First-principles data

According to phonons alone in r2SCAN, at 300 K, LuTi2B4C (R-3m, no. 166) has an electronic mean free path ℓ at T = 300 K calculated with r²SCAN of 16.8 nm.

At the r2SCAN level, ScZrN2 (P-3m1, no. 164) shows a r2SCAN logarithmically averaged phonon energy ħω_log of 33.2 meV, a clean-limit London penetration depth (r2SCAN) of 47 nm, an intrinsic coherence length ξ0 from r²SCAN of 97 nm, a Fermi-surface variation of the superconducting energy gap Δ calculated with r2SCAN of 85 % and an electron–phonon coupling constant times mean square phonon energy in r2SCAN of 1087 meV².

At the Boltzmann equation in r2SCAN+U level, Rb2Ni3SbO8 (P-1, no. 2) (temperature: 300) shows a mean relative phonon linewidth at 300 K (r2SCAN+U) of 1.7 % and a fraction of the lattice thermal conductivity from wave-like tunneling at 300 K in r2SCAN with a Hubbard U correction of 7 %.

According to r2SCAN, LaAuSn (F-43m, no. 216) has a ρ of 8.93 g cm⁻³, a formation energy with respect to competing phases of -77 meV per atom and an energy of cohesion of 4.49 eV atom⁻¹.

At the r2SCAN+rVV10 level, MgMo3Te4I4 (R3m) shows a net spin moment of 0.0 μ_B/atom.

According to PBEsol, Mo5Ge2As2 (C2/m, no. 12) has a ΔEf of -0.3 eV atom⁻¹.

At the strained cells' stresses (r2SCAN) level, BaThP2 (R-3m, no. 166) (temperature: 600, bands: hse06, carriers: electrons, doping: 19) shows a longitudinal elastic constant supplied to AMSET of 121 GPa.

According to r2SCAN, NaBaCdGaS4 (I-4, no. 82) has a hydrostatic charge constant (dh) of 0.0 pC/N, a maximum shear piezoelectric coefficient of 46.3 pC/N and a maximum thickness-shear mode (TSM) coupling k² of 10.0 %.